First-principles data

Task: estimate the r²SCAN result for MgGa₁₀O₁₆ (R3m).
Answer: electronic dielectric permittivity εel (r2SCAN meta-GGA) 3.71

Q: What does r²SCAN give for AsI₇ (P4̄2₁m)?
A: The electronic dielectric permittivity εel (r2SCAN meta-GGA) is 6.46.

Task: estimate the r²SCAN result for Ga₃AlP₄ (I4̄2m).
Answer: electronic dielectric permittivity εel (r2SCAN meta-GGA) 8.82

Task: estimate the r²SCAN result for Sr₄SnN₄ (P1̄).
Answer: electronic dielectric permittivity εel (r2SCAN meta-GGA) 5.97

Q: What does r²SCAN give for RbLiZnTe2 (I-4m2)?
A: The electronic dielectric permittivity εel (r2SCAN meta-GGA) is 5.47.

Task: estimate the r²SCAN result for SrCa₂O₃ (P3̄m1).
Answer: electronic dielectric permittivity εel (r2SCAN meta-GGA) 3.54

Task: estimate the r²SCAN result for MgSO4 (Cmcm).
Answer: electronic dielectric permittivity εel (r2SCAN meta-GGA) 2.51

Q: What does r²SCAN give for AgReO4 (I41/a)?
A: The electronic dielectric permittivity εel (r2SCAN meta-GGA) is 4.28.